Computed values

crystal	symmetry	functional	remark	result
CsNdHgSe3	No. 63	HSE06 hybrid DFT	4f levels left out	computed minimum direct band gap 2.26 eV
In2Zr3Te6	No. 12	r2SCAN meta-GGA	-	G 22 GPa; E 53 GPa